DFT results

ωB97X-D3(BJ) predicts that the gas-phase proton-transfer reaction TaH₂Br₃ + H₂ → TaH₃Br₂ + HBr has a Ta–Br bond distance (reacting bond, first reactant) of 2.41 Å, a Mayer's bond order for the reacting tantalum-bromine bond in the first-listed reactant of 1.18, a Ta partial charge in the first reactant (Hirshfeld scheme) of 0.48 e, a reacting H–H bond distance in reactant 2 of 0.76 Å and a Mayer bond order (MBO) of the second reactant's reacting H–H bond of 1.00.